* α-quartz silica, complex formed by magnesium at the silicon position and a sodium interstitial, charge-state-specific ground-state geometry: HSEsol (remark: not checked against measurements) lowest principal value of the elastic dipole tensor for q = -1, EF = E_VBM (positive = expansive) 2.2 eV, elastic dipole tensor, middle principal component, q = -1, EF at VBM, positive if the defect expands the lattice 4.2 eV, maximum eigenvalue of the elastic dipole tensor Pij for q = -1 and EF = E_VBM (positive = expansive) 13.1 eV
* In-Zn-O in the amorphous phase (In:Zn at. ratio 5:1), O atom (neighbours In at 2.10 Å (which has 5 O), In at 2.11 Å (5 O), In at 2.14 Å (5 O); 1.68 Å from the defect) at an O vacancy (charge +2; the missing O was bonded to 3 In and 1 Zn; nearest metals In at 2.2 Å, In at 2.3 Å, Zn at 2.7 Å, In at 2.7 Å and In at 3.4 Å): r2SCAN with a full core hole (remark: such values missed their lab check; a learned potential made the glass) O K-edge absorption onset shift relative to the same atom without the defect 0.17 eV, centre-of-gravity shift of the O K-edge absorption spectrum with respect to the same atom in the defect-free cell 0.04 eV